First-principles data

According to r2SCAN+rVV10, acetic acid adsorbed on fluorinated monoclinic ZrO2(-111), with 18.0 F per nm² (molecular adsorbate, areal density 0.75 nm⁻²) (remark: the surface is metastable, as it has a lower form; a bond of the surface opens) has a length of the shortest adsorbate-to-surface O-Zr bond of 2.20 Å, a length of the shortest O-H···F H-bond, measured from the adsorbate H atom to the acceptor of 1.62 Å, a largest change in carbon-oxygen bond length on adsorption of -0.057 Å, a largest change in oxygen-hydrogen bond length on adsorption of 0.025 Å and a largest C-C bond length change, adsorbed minus free molecule of -0.014 Å.
According to rev-vdW-DF2, SiI2OCH3 adsorbed on Si-terminated ZrSi2(021) (axes c < a < b) has a d(O_ads–Zr_surf), shortest of 2.43 Å, a d_min(Si_ads-Si_surf) of 2.31 Å, a d(Si_ads–Zr_surf), shortest of 3.33 Å, a C–H bond distance in the adsorbate of 1.10 Å, a C–O bond distance in the adsorbate of 1.45 Å and an O–Si bond distance in the adsorbate of 1.69 Å.